| Formula | Case | Method | Remark | Energy of the transition state with respect to the separated reactants [eV] | Barrier height measured from the adsorbed state [eV] |
|---|---|---|---|---|---|
| bare W(110) | reaction [C4H11O3Si]H* + HfCp(NMe2)3 → [C4H11O3Si]Hf(C5H5)(NMe2)2* + HNMe2 (HfCp(NMe2)3 = (cyclopentadienyl)tris(dimethylamido)hafnium) at a full inhibitor layer of butyltrihydroxysilane (bound by Si(nBu)(OH)3 → SiC4H11O3* + ½ H2; 5.4 per nm²), 1.48 nm² cell | rev-vdW-DF2//r2SCAN+rVV10 | not checked against measurements; from a constrained structure, not a true saddle | 5.03 | 5.51 |